Task: estimate the GGA-PBEsol result for ordered Sn0.5Ge0.25Si0.25O2 in Cmmm, orthorhombic ((010) biaxial strain, ε = -1%).
Answer: energy relative to the unstrained structure 4.806 meV per atom and average in-plane normal stress (+ tensile, − compressive) -7.078 GPa

Q: What does optB88-vdW give for CoIrRu in Imm2, orthorhombic (under uniaxial strain of -2.4% in the [001] direction)?
A: The D(E) averaged from about 0.2 eV below to about 0.2 eV above EF is 1.160 states/eV per atom, the ⟨vF⟩ is 3.746 10⁵ m/s, the spin polarization P close to the Fermi level is -13.94 % and the largest on-site spin moment is 0.635 Bohr magnetons.

Q: What does GGA-PBEsol give for Hf3ZrO8 in I-42m (-3% uniaxial strain along [001], other dimensions held)?
A: The average nearest-neighbor distance ⟨dNN⟩ is 2.069 angstrom, the min. O–1NN distance is 2.065 angstrom and the longest O–neighbour distance in the first coordination sphere is 2.558 angstrom.

Q: What does r²SCAN give for ordered Hf0.5Ti0.5RuO4 in P2/m, monoclinic (under uniaxial strain of +1.2% in the [100] direction) (remark: doubtful: the average over energy may be far from the value at the Fermi level itself, and can even change the other way)?
A: The D(E) averaged from about 0.4 eV below to about 0.4 eV above EF is 0.627 states/eV per atom.

Q: What does PET-OMat-S (machine-learned potential) give for ZnFe2HfO6 in R3?
A: The bulk modulus B0 is 170 GPa.

Task: estimate the rev-vdW-DF2 result for ordered W0.75Mo0.25Te2 in P-6m2, hexagonal ((0001) biaxial strain, ε = -1.5%).
Answer: harmonic average of the effective mass of holes over crystal directions 0.533 m_e, energy relative to the unstrained structure 5.770 meV per atom and average in-plane normal stress (+ tensile, − compressive) -2.429 GPa

Q: What does GGA-PBE give for NbTiBa2O6 in Fm-3m, cubic?
A: The D(E) averaged from about 0.2 eV below to about 0.2 eV above EF is 0.229 states/eV per atom, the Voigt–Reuss–Hill shear modulus is 98.41 GPa, the polycrystalline Young's modulus (Hill) is 245.8 GPa, the c11 is 290.6 GPa, the c12 is 99.36 GPa and the c44 is 100.3 GPa.

Q: What does Tersoff (force field) give for Ge3Si in P-4m2 (-0.75% uniaxial strain along [100])?
A: The softest optical mode frequency at q = 0 (negative if unstable) is 169.6 cm^-1.